## orthorhombic Ru3Er2Ge5 [Ibam, no. 72]
r²SCAN results
volume: 17.3 Å³/atom

## orthorhombic Ga5Au2Ba [Immm, no. 71]
r²SCAN results
volume: 20.8 Å³/atom

## tetragonal Sc3BiTe2 [I4/mmm, no. 139]
r2SCAN+rVV10 results
volume: 25.7 Å³/atom

## CaZn2GaSi [I-4m2]
r²SCAN results
volume: 18.2 Å³/atom

## tetragonal C10H16N8O3 [I41, no. 80]
r2SCAN+rVV10 results
volume: 8.5 Å³/atom

## hexagonal CuYGe [P63/mmc, no. 194]
r²SCAN results
volume: 19.1 Å³/atom

## monoclinic Pt2Pd3Fe4 [C2/m, no. 12]
r²SCAN results
volume: 14.0 Å³/atom

## YMn6Sn6 [P6/mmm]
r²SCAN results
volume: 19.7 Å³/atom

## BaRhSn4 [Cmcm]
r²SCAN results
volume: 26.0 Å³/atom

## Cs2Li2P2Se6 [C2/m]
r2SCAN+rVV10 results
volume: 29.7 Å³/atom

## monoclinic TcAcSrN4 [P21/m, no. 11]
r²SCAN results
volume: 18.1 Å³/atom

## monoclinic PtRh6 [C2/m, no. 12]
r²SCAN results
volume: 13.9 Å³/atom

## monoclinic PaNiZn2O6 [C2/c, no. 15]
r2SCAN+U results
volume: 12.2 Å³/atom

## orthorhombic InCuPd2 [Pmmn, no. 59]
r²SCAN results
volume: 15.2 Å³/atom

## tetragonal Cu2ErGe2 [I4/mmm, no. 139]
r²SCAN results
volume: 16.4 Å³/atom

## Cs3As2S4 [C2/c]
r2SCAN+rVV10 results
volume: 34.0 Å³/atom